DFT results

DFT (r2SCAN) predicts that Sc₃ZrC₂Te₂ [P3m1] has a states at the Fermi level per eV per atom of its element (Sc 3d) of 0.66, a states at the Fermi level per eV per atom of its element (Zr 4d) of 0.98, a states at the Fermi level per eV per atom of its element (C 2p) of 0.088, a states at the Fermi level per eV per atom of its element (Te 5s) of 0.005 and a states at the Fermi level per eV per atom of its element (Te 5p) of 0.19.
DFT (r2SCAN) gives Ti2MoAl3 [Cmmm] a states at the Fermi level per eV per atom of its element (Ti 3d) of 0.94, a states at the Fermi level per eV per atom of its element (Mo 4d) of 0.75 and a states at the Fermi level per eV per atom of its element (Al 3p) of 0.14.
DFT (r2SCAN) predicts that La₂IrPdP₂O₂ [P4̄m2] has a states at the Fermi level per eV per atom of its element (La 5d) of 0.18, a states at the Fermi level per eV per atom of its element (La 4f) of 0.050, a states at the Fermi level per eV per atom of its element (Ir 5d) of 1.18, a states at the Fermi level per eV per atom of its element (Pd 4d) of 0.50, a states at the Fermi level per eV per atom of its element (P 3p) of 0.54 and a states at the Fermi level per eV per atom of its element (O 2p) of 0.030.
DFT (r2SCAN) gives Sc₄RhPd₃ [P4/mmm] a states at the Fermi level per eV per atom of its element (Sc 3d) of 0.57, a states at the Fermi level per eV per atom of its element (Rh 4d) of 0.49 and a states at the Fermi level per eV per atom of its element (Pd 4d) of 0.19.
r2SCAN+rVV10 gives Ga₄BiSb₂Te [I4̄2m] a states at the Fermi level per eV per atom of its element (Te 5s) of 0.056 and a states at the Fermi level per eV per atom of its element (Te 5p) of 0.28.
r2SCAN+rVV10 predicts that Cs2CuAmBr6 [Fm-3m] has a states at the Fermi level per eV per atom of its element (Cu 3d) of 0.78, a states at the Fermi level per eV per atom of its element (Am 6d) of 0.023, a states at the Fermi level per eV per atom of its element (Am 5f) of 2.34 and a states at the Fermi level per eV per atom of its element (Br 4p) of 0.13.
DFT (r2SCAN) gives LaPtCuSn2 [P4/nmm] a states at the Fermi level per eV per atom of its element (La 5d) of 0.60, a states at the Fermi level per eV per atom of its element (La 4f) of 0.11, a states at the Fermi level per eV per atom of its element (Pt 5d) of 0.21, a states at the Fermi level per eV per atom of its element (Cu 3d) of 0.090, a states at the Fermi level per eV per atom of its element (Sn 5s) of 0.049 and a states at the Fermi level per eV per atom of its element (Sn 5p) of 0.33.
DFT (r2SCAN) gives HfSb [P2₁3] a states at the Fermi level per eV per atom of its element (Hf 5d) of 0.60, a states at the Fermi level per eV per atom of its element (Sb 5s) of 0.016 and a states at the Fermi level per eV per atom of its element (Sb 5p) of 0.13.
DFT (r2SCAN) predicts that La₁₂Fe₆Sn [Im3̄] has a states at the Fermi level per eV per atom of its element (La 5d) of 0.86, a states at the Fermi level per eV per atom of its element (La 4f) of 0.093, a states at the Fermi level per eV per atom of its element (Fe 3d) of 0.63, a states at the Fermi level per eV per atom of its element (Sn 5s) of 0.042 and a states at the Fermi level per eV per atom of its element (Sn 5p) of 0.24.
DFT (r2SCAN) predicts that Pd₆CuZn₂ [P4₂/mnm] has a states at the Fermi level per eV per atom of its element (Pd 4d) of 0.20, a states at the Fermi level per eV per atom of its element (Cu 3d) of 0.10 and a states at the Fermi level per eV per atom of its element (Zn 3d) of 0.003.
DFT (r2SCAN) predicts that D03 YMg₃ has a states at the Fermi level per eV per atom of its element (Y 4d) of 1.04.
DFT (r2SCAN) predicts that LaIrPN [P4/nmm] has a states at the Fermi level per eV per atom of its element (La 5d) of 0.34, a states at the Fermi level per eV per atom of its element (La 4f) of 0.10, a states at the Fermi level per eV per atom of its element (Ir 5d) of 0.17, a states at the Fermi level per eV per atom of its element (P 3p) of 0.079 and a states at the Fermi level per eV per atom of its element (N 2p) of 0.061.
DFT (r2SCAN) gives Y₂NiRhAl₄ [Amm2] a states at the Fermi level per eV per atom of its element (Y 4d) of 0.84, a states at the Fermi level per eV per atom of its element (Ni 3d) of 0.33, a states at the Fermi level per eV per atom of its element (Rh 4d) of 0.32 and a states at the Fermi level per eV per atom of its element (Al 3p) of 0.41.
r2SCAN+rVV10 gives La₆Bi₃Te₂Se [C2/m] a states at the Fermi level per eV per atom of its element (La 5d) of 0.64, a states at the Fermi level per eV per atom of its element (La 4f) of 0.13, a states at the Fermi level per eV per atom of its element (Bi 6s) of 0.002, a states at the Fermi level per eV per atom of its element (Bi 6p) of 0.098, a states at the Fermi level per eV per atom of its element (Te 5s) of 0.005 and a states at the Fermi level per eV per atom of its element (Te 5p) of 0.057.
DFT (r2SCAN) gives Ag₂Se [Fm3̄m] a states at the Fermi level per eV per atom of its element (Ag 4d) of 0.008 and a states at the Fermi level per eV per atom of its element (Se 4p) of 0.038.
DFT (r2SCAN) predicts that Li₆CdTl₅ [Immm] has a states at the Fermi level per eV per atom of its element (Cd 4d) of 0.008, a states at the Fermi level per eV per atom of its element (Tl 6s) of 0.073 and a states at the Fermi level per eV per atom of its element (Tl 6p) of 0.56.